With B2GP-PLYP-D3(BJ)//ωB97X-D3(BJ), we obtain for the gas-phase dissociation Mo(MeCp)(CO)2(NO) → Mo(CO)2(NO) + MeCp (remark: not checked against measurements; the double hybrid and the other functionals disagree; spin-contaminated) a BDE at 0 K of 6.04 eV.
With r2SCAN-D4//ωB97X-D3(BJ), we obtain for the gas-phase dissociation YMe2(OH) → YMe(OH) + CH3 (remark: not checked against measurements) a BDE at 0 K of 2.51 eV.
With CCSD(T)//ωB97X-D3(BJ), we obtain for the unimolecular decomposition of InH₃(NH₃)(g) to InH₂(NH₃)(g) and H(g) (remark: not checked against measurements) a BDE at 0 K of 3.18 eV.
With r2SCAN-D4//ωB97X-D3(BJ), we obtain for the unimolecular decomposition of TeOF₂(g) to TeF₂(g) and O(g) (remark: not checked against measurements) a BDE at 0 K of 4.59 eV.
With CCSD(T)//ωB97X-D3(BJ), we obtain for the gas-phase dissociation TiF(NH2) → TiF + NH2 (remark: not checked against measurements) a BDE at 0 K of 4.19 eV.
With ωB97M-V//ωB97X-D3(BJ), we obtain for the gas-phase dissociation W(C2Me2)(CO)4 → W(CO)4 + MeC≡CMe (C2Me2: 2-butyne) (remark: not checked against measurements) a BDE at 0 K of 2.55 eV.
With ωB97M-V//ωB97X-D3(BJ), we obtain for the gas-phase dissociation BMe3 → BMe2 + CH3 (remark: not checked against measurements) a BDE at 0 K of 4.48 eV.
Calculations on the gas-phase dissociation Zn(allyl)Me → ZnMe + allyl with ωB97M-V//ωB97X-D3(BJ) (remark: not checked against measurements) yield a BDE at 0 K of 2.45 eV.